[vdW-DF] MoTa₂Zr₂C₅ [Cm], boron-for-carbon substitution (next to 6 Ta), 1/15 substitution (remark: doubtful: it includes the strain energy of another functional's geometry): substitutional energy = 0.00 eV
[r2SCAN meta-GGA] Ta [Im3̄m], substitutional chromium impurity, 1/32 substitution: substitutional energy = 0.60 eV
[r2SCAN meta-GGA] Cd₇MgS₄Se₄ [P1], indium-for-cadmium substitution (site 2 of 7), 1/14 substitution: substitutional energy = 1.03 eV
[PET-OMat-S (machine-learned potential)] ecandrewsite (TiZnO₃), cadmium-for-zinc substitution, 1/8 substitution: substitutional energy = 0.82 eV
[TM] Sc₂C [P3̄m1], antimony-for-scandium substitution, 1/18 substitution: substitutional energy = 1.33 eV
[DFT (PBEsol)] cubic ZrBaO₃, titanium-for-zirconium substitution, 1/8 substitution: substitutional energy = 1.03 eV
[r2SCAN+rVV10] PbPdTh [F4̄3m], platinum-for-palladium substitution, 1/8 substitution: substitutional energy = -0.61 eV
[HSE06 hybrid DFT] Mg₂SeTe [Cm], copper-for-magnesium substitution (site 4 of 4), 1/16 substitution: substitutional energy = 3.02 eV
[SevenNet-0 (machine-learned potential)] MgCd6Se3Te4 [R3m], In substituting for Cd (site 5 of 6), 1 in 18: substitutional energy = 0.23 eV
[r2SCAN meta-GGA] Ga₄PdRh₃Y₂ [C222], lanthanum-for-yttrium substitution, 1/6 substitution: substitutional energy = -0.02 eV
[MACE-MPA-0 (machine-learned potential)] ZnCuAgSiTe₄ [I4̄], boron-for-silicon substitution, 1/4 substitution: substitutional energy = 1.16 eV
[PET-OMat-S (machine-learned potential)] CuYMg₄ [Cmmm], calcium-for-magnesium substitution (site 6 of 6), 1/32 substitution: substitutional energy = 0.26 eV
[r2SCAN meta-GGA] Pt₈Ca₃Sr [Cm], barium-for-calcium substitution (next to 1 Ca, 12 Pt and 3 Sr), 1/9 substitution: substitutional energy = 0.52 eV
[r2SCAN+SOC] Ca₅SbP₂ [Fmmm], sulfur-for-phosphorus substitution, 1/8 substitution (remark: doubtful: it includes the strain energy of another functional's geometry): substitutional energy = -1.23 eV
[r2SCAN+D3(BJ)] TaHf₂S₅Te [P1], selenium-for-sulfur substitution (site 2 of 5), 1/20 substitution (remark: doubtful: the cells may differ in a second way, such as a distortion that only some of them made, so their differences needn't come from the stated change): substitutional energy = 0.36 eV
[r2SCAN meta-GGA] Zn₂NiCo [Fm3̄m], iron-for-nickel substitution, 1/8 substitution: substitutional energy = 0.13 eV
[DFT (PBEsol)] LaYSbBi [R3m], selenium-for-antimony substitution, 1/7 substitution (remark: doubtful): substitutional energy = -1.57 eV
[r2SCAN meta-GGA] Ti2FeIr [Fm-3m], Ni substituting for Fe, 1 in 8 (remark: doubtful: it includes the strain energy of another functional's geometry): substitutional energy = -0.02 eV
[r2SCAN+D3(BJ)-ATM] Sr₂As [I4/mmm], bismuth-for-arsenic substitution, 1/10 substitution (remark: doubtful: it includes the strain energy of another functional's geometry): substitutional energy = 0.53 eV
[HSE06 hybrid DFT] tetragonal Cr₂B, bromine-for-boron substitution, 1/8 substitution: substitutional energy = 6.77 eV
[HSE06 hybrid DFT] Zr2SbP [P63/mmc], Sc substituting for Zr, 1 in 16 (remark: doubtful: it includes the strain energy of another functional's geometry): substitutional energy = -0.03 eV
[PET-OMat-S (machine-learned potential)] Al₅W [P6₃22], germanium-for-aluminum substitution (site 1 of 3), 1/40 substitution: substitutional energy = 0.75 eV
[r2SCAN+rVV10] Sn₂Ge₃ [C2], manganese-for-tin substitution (next to 2 Ge and 2 Sn), 1/12 substitution (remark: doubtful: it includes the strain energy of another functional's geometry): substitutional energy = 1.24 eV
[DFT (PBEsol)] V-phase AlSc₂Si₂, germanium-for-aluminum substitution, 1/6 substitution: substitutional energy = 0.73 eV
[OFR2] Mg4RhGa [I4/mcm], Cd substituting for Ga, 1 in 4 (remark: doubtful: it includes the strain energy of another functional's geometry): substitutional energy = 0.40 eV
[r2SCAN meta-GGA] MnAuK₂Br₆ [P1̄], lead-for-potassium substitution, 1/6 substitution: substitutional energy = 1.71 eV
[OFR2] In₂PSb [P1̄], arsenic-for-phosphorus substitution (6-fold site), 1/9 substitution (remark: doubtful: it includes the strain energy of another functional's geometry): substitutional energy = -0.13 eV
[r2SCAN+D3(BJ)] 4Hb-TaS₂, antimony-for-sulfur substitution (site 1 of 2), 1/24 substitution: substitutional energy = 2.39 eV
[rVV10] SbTe [P-3m1], Cr substituting for Sb (site 3 of 3), 1 in 18 (remark: doubtful): substitutional energy = 1.85 eV
[r2SCAN meta-GGA] Nb2B3 [C2/c], Al substituting for B (site 1 of 3), 1 in 30: substitutional energy = 3.42 eV
[HSE06 hybrid DFT] LaRhSn5 [P4/mmm], Ga substituting for Sn (11-fold site), 1 in 20 (remark: doubtful: it includes the strain energy of another functional's geometry): substitutional energy = -0.40 eV
[PET-OMat-S+D3(BJ) (machine-learned potential)] PtSn₃S₆Se₂ [P3m1], phosphorus-for-selenium substitution (next to 3 Pt), 1/6 substitution: substitutional energy = 0.68 eV